Formula, Space group, Case, Method, Remark, Result
pristine iridium (111) substrate, -, "C atom (bonded to H, 2 C and Co, and to Ir of the surface) of intact adsorbed CoCp2, adsorbed at a surface density of 0.98 × 10¹⁴ per cm²", r2SCAN ΔSCF on r2SCAN+rVV10 geometries, "its lab check passed, but had no case like this; partly dissociated, with a bond stretched by over 18%; may be in another magnetic state", "EB(C 1s) (EF = 0, calibrated to one experimental line) 284.11 eV"
monoclinic HfO2, -, "lutetium–vacancy complex (Lu(Hf)–V(O)), defect charge -1, O site with CN = 4, host d(O–Hf) = 2.14–2.25 Å", r2SCAN, "such values missed their lab check, which had only other elements; the frozen core may make Hf's shifts 10 to 20% too large", initial-state ΔBE(Hf 4f) vs. defect-free crystal (single atom at r = 2.6 Å from defect center) -0.51 eV; initial-state ΔBE(Hf 4f) vs. defect-free crystal (single atom at r = 2.8 Å from defect center) -0.54 eV; initial-state ΔBE(Hf 4f) vs. defect-free crystal (single atom at r = 3.0 Å from defect center) -0.31 eV
amorphous gallium zinc oxide with an atomic Ga:Zn ratio of 2:1, -, "Ga atom (bonded to 4 O; 3.73 Å from the defect) at an O vacancy holding one H (charge +1; as H on metal; the missing O was bonded to 2 Ga and 1 Zn; nearest metals Ga at 1.8 Å, Zn at 2.1 Å, Ga at 2.7 Å, Ga at 3.6 Å and Ga at 3.6 Å)", r2SCAN, such values missed their lab check; a learned potential made the glass, quadrupole interaction constant C_Q of the ⁷¹Ga nucleus 20.3 MHz; asymmetry parameter of the nuclear quadrupole interaction 0.12
"interfacial Re in the Cu(111)/Ta-TaN(0001) coincidence interface (Ta-terminated TaN, WC structure type)", -, "substituting at the most open Cu lattice site, areal density one solute per 0.66 nm², 4:3 cell matching, rotation angle 30°, TaN in-plane strains of -0.6% and -0.6%", r2SCAN, "not checked against measurements; an idealized interface, with no sites tried inside the TaN", segregation energy from substitutional solution in bulk copper (negative when the solute is bound) -1.37 eV
"missing O atom with 2 F atoms added, near the boundary of monoclinic HfO2(001) on amorphous SiO2", -, 1.5 Å from interface 1 in m-HfO2, HSE06, one site in one model; one charge is only metastable; this method missed its lab check, CTL (-1/-2) relative to the m-HfO2 VBM 6.03 eV
amorphous In2O3, -, "In atom (neighbours O at 2.08, 2.14, 2.26, 2.29 and 2.32 Å; H at 1.85 Å; nearest metal In at 3.04 Å; 1.85 Å from the defect) at an O vacancy holding one H (charge -1; as H on metal; the missing O was bonded to 4 In; nearest metals In at 1.9 Å, In at 2.2 Å, In at 2.4 Å, In at 2.4 Å and In at 3.4 Å)", HSE06 ΔSCF on r2SCAN geometries, "not checked against measurements; a learned potential made the glass; it may ionize in a larger cell; metals trap two of the electrons, and in HSE06 such forms are almost never as stable as charge +1; includes a lasting rearrangement of the glass; without the cell's charged background, about 0.2 eV higher per unit of positive charge", In 3d core-level binding energy shift relative to the In average in the defect-free film -0.32 eV
an extra In atom in densified amorphous SiO2, -, "charge +1, Fermi level at mid-gap, mean over cells' lowest sites", DD-PBE0 on r2SCAN geometries, not checked against measurements; the glass is a bond-switching model, formation energy with μ_In set to the energy of an isolated In atom -2.09 eV
the gas-phase dissociation SnMe3(NHMe) → SnMe2(NHMe) + CH3, -, -, CCSD(T)//ωB97X-D3(BJ), not checked against measurements, bond cleavage energy at 0 K 2.87 eV
a 5-atom Re cluster on α-cristobalite SiO2(101) with 2.4 OSiMe3 and 2.4 OH per nm², -, "lowest form found, unreacted with the surface", r2SCAN+rVV10, this method missed its lab check; may include a change of the surface itself; an atom lies within the surface; rests on an intact structure that is metastable against reacting with the surface, "formation energy per atom relative to the bulk metal 4.06 eV; average binding energy per atom of the supported cluster, free-atom reference (positive = bound) 3.90 eV; reaction energy for dissociation into adsorbed fragments of 3 and 2 atoms 6.14 eV"
amorphous In-Ga oxide (In:Ga = 2:1), -, "In atom (bonded to 6 O; 3.89 Å from the defect) at an O vacancy holding one H (charge +1; as H on metal; the missing O was bonded to 4 In; nearest metals In at 2.2 Å, In at 2.2 Å, In at 2.4 Å, In at 2.6 Å and In at 3.6 Å)", r2SCAN, "not checked against measurements; a learned potential made the glass; without the cell's charged background, about 0.2 eV higher per unit of positive charge; with the core hole its sign may differ", In 1s XPS binding energy shift (initial-state approximation) referenced to the mean of all In sites in the defect-free film -0.11 eV; initial-state In 1s core-level binding energy shift relative to the same atom in the defect-free structure 0.10 eV
Sc(Me-amd)3 adsorbed on Al/Sc-terminated Al3Sc(111), -, "Me-amd: N,N'-dimethylacetamidinate", r2SCAN+rVV10//rev-vdW-DF2, the same calculation in rev-vdW-DF2 missed its lab check on binding energies, Gibbs free energy change on adsorption (harmonic) at 300 °C and 10 Pa -0.51 eV; Gibbs free energy change on adsorption (harmonic) at 400 °C and 10 Pa -0.14 eV
Ti3SiC2, P63/mmc, "lanthanum diffusing by the vacancy mechanism, substitutional on the Si site, paired with V_Si", r2SCAN, not checked against measurements, solute–vacancy binding energy (positive = attractive) -0.05 eV
regular Si-Si bond with added H and OH near the interface of SiO2 on Si(001) (model 3), -, "depth in Si = 1.6 Å, relative to interface 1", r2SCAN, one site in one model; its depth differs with its charge; this method missed its lab check, "relaxed O-H bond length, charge 0 0.972 Å; harmonic O–H stretching wavenumber in charge state 0 3504 cm⁻¹; anharmonic ν(O-H), q = 0 3230 cm⁻¹; harmonic O-D stretch wavenumber at charge state 0 2551 cm⁻¹; anharmonic O-deuterium stretching vibrational frequency in the 0 charge state 2406 cm⁻¹"
gaseous CuI, -, name: copper monoiodide, binary-encounter-Bethe (BEB) theory on G0W0 levels//ωB97X-D3(BJ), not checked against measurements, "σ_ion (total, electron impact, 70 eV) 8.80 Å²; σ_ion (total, electron impact, 100 eV) 8.68 Å²; σ_ion (total, electron impact, 200 eV) 7.36 Å²; σ_ion (total, electron impact, 500 eV) 4.78 Å²; σ_ion (total, electron impact, 1000 eV) 3.07 Å²"
non-crystalline Ga2O3, -, "O atom (bonded to 3 Ga; 3.14 Å from the defect) at an O vacancy holding two H (charge +2; as one H on metal and a hydroxyl; the missing O was bonded to 3 Ga; nearest metals Ga at 1.8 Å, Ga at 1.8 Å, Ga at 2.3 Å, Ga at 2.9 Å and Ga at 3.3 Å)", r2SCAN, "not checked against measurements; a learned potential made the glass; without the cell's charged background, about 0.2 eV higher per unit of positive charge; with the core hole its sign may differ", O 1s XPS binding energy shift (initial-state approximation) referenced to the mean of all O sites in the defect-free film 0.19 eV; initial-state O 1s core-level binding energy shift relative to the same atom in the defect-free structure 0.29 eV
HfB2, P6/mmm, "one F atom captured by the B monovacancy, 3 Hf and 4 B around the fluorine atom", RPBE on rescaled r2SCAN geometries, not checked against measurements, "ZPE-uncorrected E_bind(F_i–vacancy) with attraction taken as positive 3.12 eV; energy released when the vacancy captures an interstitial F atom (positive if exothermic, with r²SCAN zero-point correction) 3.12 eV"
gaseous RuCl3(NH2), -, name: amidotrichlororuthenium, G0W0@ωB97X-D3(BJ)//ωB97X-D3(BJ), not checked against measurements, "BE of occupied level 7 (levels counted from the highest, degeneracies grouped) 12.7 eV; BE of occupied level 8 (levels counted from the highest, degeneracies grouped) 12.8 eV; BE of occupied level 9 (levels counted from the highest, degeneracies grouped) 13.4 eV; BE of occupied level 10 (levels counted from the highest, degeneracies grouped) 13.9 eV; BE of occupied level 11 (levels counted from the highest, degeneracies grouped) 14.2 eV; BE of occupied level 12 (levels counted from the highest, degeneracies grouped) 16.1 eV"
Co, P63/mmc, "random distribution of interstitial nitrogen, defect-to-lattice-site ratio 12.0:100, initial spin moments aligned parallel, no thermal displacements, directional average", LDA + Kubo-Greenwood on PBEsol geometries, not checked against measurements; functionals differ widely on it, single-spin-channel residual resistivity ρ0 (spin parallel to the initial magnetisation) 140 μΩ·cm; spin-down residual resistivity (spin antiparallel to the initial moments) 140 μΩ·cm
amorphous indium zinc oxide with an atomic In:Zn ratio of 1:1, -, "O atom (bonded to 1 In and 2 Zn at 1.90 to 2.13 Å), pristine, quenched model 6", LAK on r2SCAN geometries, such values missed their lab check; a learned potential made the glass, C_Q (e²qQ/h) of ¹⁷O 1.81 MHz
wet-chemical step in which aqueous HF2⁻ breaks the Si-Cl bond on post-halogen-etch silicon (modeled as the cluster Si(SiH3)3-Cl), -, "6 additional explicit water molecules, 1 M etchant, associative mechanism", LC-ωPBE-D3(BJ)/SMD//B3LYP-D4, "this method missed its lab check; the change with temperature is unreliable; rough, as its top isn't a saddle", log10(k_Eyring/s⁻¹) per bond at 80 °C with 1 mol/L etchant 4.7
the aqueous cleavage of the Hf-O bond of Hf(OH)3-OAl(OH)2(H2O) (a cluster model of doped or mixed HfO2) by HCl, -, "3 further explicit waters, etchant at 1 mol/L, its parts already together, direct path with no adduct", PBE0-D3(BJ)/SMD//B3LYP-D4, "this method missed its lab check; includes the metal's uptake of water; the metal may hold too few waters; forms with a further bridge, which can be much lower, were left out", Gibbs free energy of the reactant complex relative to the separated reactants at 25 °C -86.3 kJ mol⁻¹; free energy of activation (ΔG‡) measured from the separate reactants for replacing the Hf-O bond with Hf-Cl at 25 °C -30.6 kJ mol⁻¹; Gibbs free energy change from the separated reactants to the product complex at 25 °C -84.0 kJ mol⁻¹
amorphous In-Ga-Zn oxide (In:Ga:Zn = 3:2:1), -, "In atom (bonded to 5 O; to 6 O without the defect; 2.33 Å from the defect) at an O vacancy (charge +2; the missing O was bonded to 3 In and 1 Zn; nearest metals In at 2.3 Å, In at 2.3 Å, Zn at 2.5 Å, In at 2.5 Å and Ga at 3.4 Å)", LAK on r2SCAN geometries, "such values missed their lab check, which had only other elements; a learned potential made the glass; includes a lasting rearrangement of the glass", ¹¹⁵In NQCC (C_Q) 154 MHz
pristine copper (111) substrate, -, "O atom (bonded to C and Ti, and to Cu of the surface; one of 2 alike) of intact adsorbed Ti(OMe)4, adsorbed at a surface density of 1.14 × 10¹⁴ per cm²", r2SCAN ΔSCF on r2SCAN+rVV10 geometries, "its lab check passed, but had no case like this", "EB(O 1s) (EF = 0, calibrated to one experimental line) 531.63 eV"
Zr(NMe2)4 adsorbed on bare β-Si3N4(0001), -, "coverage 0.67 × 10¹⁴ cm⁻², molecular state", ωB97M-V//r2SCAN+rVV10, "not checked against measurements; partly dissociated, with a bond stretched by over 18%; the surface is metastable, as it has a lower form", adsorbate binding energy Eb (more negative = stronger binding) -9.43 eV
Fe on Pd's site in free-standing monolayer PdSe2 (pentagonal), -, -, r2SCAN+rVV10, not checked against measurements, formation energy when neutral (from bcc Fe and fcc Pd) 0.88 eV
amorphous indium gallium zinc oxide with an atomic ratio of In:Ga:Zn = 2:3:1, -, "O atom (bonded to 3 Ga; 3.24 Å from the defect) at an O vacancy (charge +2; the missing O was bonded to 2 In, 1 Ga and 1 Zn; nearest metals In at 2.0 Å, Zn at 2.0 Å, In at 2.4 Å, Ga at 2.6 Å and Ga at 3.6 Å)", r2SCAN, "not checked against measurements; a learned potential made the glass; without the cell's charged background, about 0.2 eV higher per unit of positive charge; with the core hole its sign may differ", O 1s XPS binding energy shift (initial-state approximation) referenced to the mean of all O sites in the defect-free film 0.80 eV; initial-state O 1s core-level binding energy shift relative to the same atom in the defect-free structure 0.06 eV
pristine CoSi2(111) terminated by a complete Si–Co–Si triple layer, -, "O atom (in O3Ru; bonded to Ru, and to Si of the surface; O-Ru 2.10 Å, O-surface Si 1.58 Å) of reacted RuO4 (split into O3Ru (on Co and Si) and O (on Co and Si)), adsorbed at a surface density of 0.91 × 10¹⁴ per cm²", r2SCAN ΔSCF on r2SCAN+rVV10 geometries, "its lab check passed, but had no case like this; other products may be lower", "EB(O 1s) (EF = 0, calibrated to one experimental line) 528.89 eV"
intermediate in the aqueous cleavage of the B-O bond of B(OH)2-OSi(OH)3 (a cluster model of borosilicate glass) by H3PO4, -, "6 further explicit waters, etchant at 1 mol/L, associative path; at this point: adduct", ωB97M-V/SMD//B3LYP-D4, -, WBI of the B–O bond to the leaving group 0.79; intrinsic atomic orbital partial charge on the central boron atom 0.86 e; intrinsic atomic orbital (IAO) charge of the departing oxygen -0.90 e
Ge-I, -, "vacancy–vacancy complex (V(Ge)–V(Ge)), most stable configuration of each charge state", DD-r2SCAN, the spin is unsure, "minimum principal component of the elastic dipole tensor, charge state -3, Fermi level at the valence band maximum (positive for expansion) -17.8 eV; intermediate principal value of the elastic dipole tensor (positive = expansive) for charge state -3, Fermi level at the VBM -10.7 eV; P1 in the -3 charge state for EF = Ev (elastic dipole principal values ordered P1 ≥ P2 ≥ P3, positive for dilatation of the crystal) -8.9 eV"
hexagonal V2AlC, P63/mmc, manganese on the carbon site, PBEsol on r2SCAN geometries, not checked against measurements, solution energy of Mn relative to bulk Mn and diamond 4.89 eV
pristine GaAs (110) facet, -, "surface As atom (bonded to 3 Ga, and to Sn of the adsorbate; 0.4 Å below the adsorbate-free surface's top heavy atom) beside intact adsorbed Sn(NMe2)4, adsorbed at a surface density of 0.74 × 10¹⁴ per cm²", HSE06 ΔSCF on r2SCAN+rVV10 geometries, "its lab check passed, but had no case like this; partly dissociated, with a bond stretched by over 18%; its calibration, in a metal, may not carry over", "As 3d5/2 binding energy (referenced to the vacuum level of the adsorbate-free surface, calibrated to one measured line) 45.71 eV"
"Si(100)-(2×1), with one H on each dimer atom", -, "band of the bend of SiH bonded to three Si (10 modes per cell) at the reacting site before the step Si-H* + Ir(acac)3 → Si-Ir(acac)2* + Hacac, 1.2 nm² cell", rev-vdW-DF2, -, intensity-weighted mean harmonic frequency 595 cm⁻¹